Computed values

[LDA] monoclinic Pt4PdNi3Si8 in Pm, monoclinic, (001) plane strained biaxially by -2.4%: average DOS within approximately ±0.4 eV of the Fermi level = 0.274 states/eV per atom, strain energy Es = 15.14 meV atom⁻¹, average of the two in-plane principal stresses (tension taken as positive) = -7.343 GPa
[PET-OMat-S (machine-learned potential)] MnNiPI in P3m1: average volume per atom = 19 Å³ per atom
[GGA-PBEsol] NaLiZnO2 in I4mm, at 7.5 GPa: average volume per atom = 11 Å³ per atom
[SevenNet-l3i5 (machine-learned potential)] Cr2CoTl in Fm-3m: isotropic aggregate VP = 4.338 km/s, shear sound speed (polycrystalline) = 1.734 km/s, Debye temperature from elastic constants = 237.9 K